DFT results

We ran HSE06 hybrid DFT on tetragonal MgNbPt₂ in P4/mmm and found that its frequency of the lowest Γ-point optical mode (negative values denote imaginary frequencies) is 90.04 cm-1.

When tetragonal MgZn₄Te₅ in I-4m2 is calculated with PET-MAD-S 1.6 (machine-learned potential), the V/N is 29.5 Å³ per atom.

When tetragonal Y₂PdN₂ in I4/mmm is calculated with AM05, the N(E) within ~0.2 eV of E_F is 0.075 states/eV per atom.

When Ge3C in Imm2 is calculated with r2SCAN meta-GGA, the mean nearest-neighbour (NN) distance of carbon for a coordination number of 4 is 2.049 Å.